DFT results

NiTeO₄ (P2₁/c) by HSE06 → IR intensity of the strongest mode (HSE06) 616 km/mol per formula unit, summed intensity of all IR-active modes per unit volume with the HSE06 hybrid functional 62.85 km/mol per Å³, HSE06 IR intensity ratio I_max/ΣI 15 %, frequency of the highest optical mode at Γ calculated with the HSE06 hybrid functional, neglecting LO–TO splitting 797 cm⁻¹